crystal; space group; case; theory; remark; surface energy γ [J/m²]
Rh5Pt3; P4/mmm; (110) surface, 9.6 Å film; vdW-DF3-opt1; doubtful: it includes the strain energy of another functional's geometry; 2.63
(10-10)-oriented hexagonal Nb2Co3Ge surface; P63/mmc; thickness t = 8.4 Å; PET-OMat-S (machine-learned potential); -; 2.48
(11-20)-oriented rhombohedral Sc2SiSe surface; R-3m; thickness t = 5.7 Å; DFT-PBEsol; -; 1.51
(10-10)-oriented trigonal Li3CeSb2 surface; P-3m1; thickness t = 7.9 Å; PBEsol+SOC; -; 1.00